Crystal & Case & Method & top of the slab's occupied states referenced to vacuum before the step [eV] & E$_{LUMO}$ − E$_{vac}$ of the slab before reaction [eV] & Highest occupied level of the slab relative to the vacuum level after the reaction and removal of any gaseous product [eV] & Energy of the slab's lowest unoccupied state relative to the vacuum level after reaction and removal of any gas-phase product [eV] \\
\hline
hydroxylated α-Al$_2$O$_3$(0001), with 15.3 bridging OH per nm² & reaction O-H* + (O)2SiCl2* → (O)3SiCl* + HCl (later ligand exchange; following O-H* + SiCl4 → O-SiCl3* + HCl and then O-H* + O-SiCl3* → (O)2SiCl2* + HCl; the grafted Si is bonded to two O of the surface), 1.37 nm² supercell & r²SCAN+rVV10 & -6.55 & -1.14 & -6.23 & -0.86 \\